Within SG4, the neutral Cu vacancy in CuH₃NCl in I2₁3 (48-atom host supercell, chemical potentials taken from the elemental phases) is found to have an E_form of 1.2 eV.
Within r²SCAN+rVV10, a neutral Fe-on-Co antisite defect (site 1 of 2) in FeCo₆Ge in P-6m2 (24 atoms/cell) (remark: doubtful: the cells may differ in a second way, such as a distortion that only some of them made, so their differences needn't come from the stated change) is found to have a near-Fermi-level density of states (DOS, window half-width ≈ 0.4 eV) of 0.843 states/eV per atom and a spin polarization around the Fermi energy of -63.06 %.
A neutral Bi-on-Ag antisite in SrAg2BiF8 in P-1 (36-atom cell) was studied in PBEsol, where its near-Fermi-level density of states (DOS, window half-width ≈ 0.4 eV) equals 0.457 states/eV per atom.
Within HSE06, the (110) surface of Ba2AuP in Fm-3m (16.5 Å film) is found to have an E_surf of 0.5 J/m2.
The (110) surface of LaScGa2 in Fm-3m (7.5 Å film) was studied in HSE06 (remark: doubtful: it includes the strain energy of another functional's geometry), where its E_surf equals 1.1 J/m2.
Within r2SCAN, the neutral S vacancy in LaYPS in R3m (52 atoms/cell) is found to have an average outward breathing displacement of the defect's nearest neighbours of 0.029 Å and a maximum change in position of a host atom of 0.047 Å.
Within r2SCAN, substitutional As on the Bi site in YBiO₃ in C2/c (1 out of 8) is found to have an a-axis lattice constant of 10.42 Å, a b-axis lattice constant of 6.224 Å, a lattice parameter c of 10.64 Å, a ⟨d⟩ from the doped site to its 3 NNs of 1.808 Å and a ΔV/V (per-atom volumes) of -0.007 %.
the BaMgS₂(001) surface in Pnma (20.7 Å thick film) was studied in r2SCAN, where its electron affinity χ equals 3.3 eV.
Within r2SCAN, an ultrathin sheet of PdP₂S₆ in C2 (2-layer slab) is found to have a hole conductivity effective mass (directional harmonic mean) of 0.671 m₀.
Within r²SCAN+D3(BJ), the neutral Sr vacancy (next to 3 Ca, 12 Rh and 1 Sr) in ordered Sr₀.₇₅Ca₀.₂₅Rh₂ in Cm (36-atom host supercell, chemical potentials taken from the elemental phases) (remark: doubtful: it includes the strain energy of another functional's geometry) is found to have an E_form of 3.4 eV.
The (110) surface of Mg3Sc4Rh in P4/mmm (9.2 Å film) was studied in r²SCAN+D3(BJ)-ATM (remark: doubtful), where its total magnetic moment per atom equals 0.2 μ_B/atom.
Within HSEsol, In3Ga4P7 in R3m is found to have a calculated largest spacing between adjacent energy levels near the Fermi level of 1.511 eV and a calculated E_gap (HOMO-LUMO) of 1.511 eV.
Within r2SCAN, neutral C in an interstitial position in NbIr₂Rh in P4/mmm (32 atoms/cell) is found to have a near-Fermi-level density of states (DOS, window half-width ≈ 0.4 eV) of 0.441 states/eV per atom.
Within PBE0, substitutional N on the O site (site 3 of 7) in ordered Ge₀.₂Si₀.₈O₂ in Cm (1 out of 20) is found to have a calculated largest spacing between adjacent energy levels near the Fermi level of 3.915 eV, a calculated E_gap (HOMO-LUMO) of 3.915 eV, a cell spin magnetic moment of 1 μB and a maximum spin magnetic moment on a single atom of 0.619 μB.
Neutral O in an interstitial position in VNi₁₄Ge in P4/mmm (32-atom host supercell, chemical potentials taken from the elemental phases) was studied in OFR2 (remark: doubtful: it includes the strain energy of another functional's geometry), where its E_form equals 0.0 eV.
Mg2InSbN4 in Pmn21 was studied in LDA, where its calculated largest spacing between adjacent energy levels near the Fermi level equals 1.188 eV and its calculated E_gap (HOMO-LUMO) equals 1.188 eV.